Within DFT-r2SCAN, Cu diffusion via vacancies in tetragonal Ta$_{4}$N$_{3}$ (I4/mmm) (on the Ta site next to a vacancy of Ta, ordered alloy, rich-limit μ from the elements or from spontaneous vacancy formation, ignoring other compounds) (remark: this method missed its lab check; diffusion in real samples may be far faster) is found to have an activation energy of diffusion with equilibrium vacancies, Ta-rich of 4.36 eV and an activation energy of diffusion with equilibrium vacancies, N-rich of 4.08 eV.

Within PBEsol on r2SCAN geometries, Ge migration by the vacancy mechanism in Al3Sc (Pm-3m) (on Al's site, paired with a vacancy of Al, rich limits set by the pure elements or spontaneous vacancies, ignoring other compounds) (remark: the same calculation in r2SCAN missed its lab check; diffusion in real samples may be far faster) is found to have an activation energy of diffusion with equilibrium vacancies, Al-rich of 2.47 eV and an activation energy of diffusion with equilibrium vacancies, Sc-rich of 1.84 eV.

Na diffusion via vacancies in hexagonal pentatitanium trisilicide (P6$_{3}$/mcm) (Ti-site species + V_Ti pair, chemical-potential range cut off by elemental precipitation or spontaneous vacancies, stability against other compounds not imposed) was studied in DFT-r2SCAN (remark: this method missed its lab check; diffusion in real samples may be far faster), where its activation energy of diffusion with equilibrium vacancies, Ti-rich equals 5.52 eV and its activation energy of diffusion with equilibrium vacancies, Si-rich equals 4.22 eV.

Within DFT-r2SCAN, Si migration by the vacancy mechanism in Ti2AlC (P63/mmc) (on Al's site, paired with a vacancy of Al) (remark: this method missed its lab check; diffusion in real samples may be far faster) is found to have an E$_{a}$ for diffusion, equilibrium c$_{v}$, vs. bulk Al of 3.84 eV.